Simulation summary

GaAs (gallium arsenide) in No. 216, interstitial O at the As core of the 30° Shockley partial, Burgers vector 1/6⟨112⟩, line along ⟨110⟩, glide plane (111), core structure: glide set, with its core atoms paired along the line, one defect per 16.0 Å of line
functional: r²SCAN
distance from O to its nearest atom (at the core, charge 0): 1.76 Å
Löwdin charge of O (at the core, charge 0): -0.72 e
distance of its best site from the core's centre (charge 0): 2.3 Å
excess Voronoi volume of its best site in the clean core (charge 0): 5.3 %